When In2TeS (R3m) (temperature: 300) is calculated with r2SCAN+rVV10, the largest eigenvalue of κ_lat (r2SCAN, phonon BTE, T = 300 K) is 9.37 W/(m·K), the 300 K lattice thermal conductivity (LTC) in the lowest-κ direction from r2SCAN Boltzmann transport calculations is 1.34 W/(m·K), the lattice thermal conductivity anisotropy ratio κ_max/κ_min at room temperature (BTE, r2SCAN) is 6.97, the isotropic average of the lattice thermal conductivity tensor at room temperature without isotopic disorder (phonon Boltzmann equation, r2SCAN meta-GGA) is 6.76 W/(m·K), the r2SCAN BTE mode-averaged phonon linewidth normalized by frequency at room temperature is 0.9 % and the fractional contribution of intermode tunnelling to κph at room temperature from the phonon Boltzmann equation in r2SCAN is 0.0 %.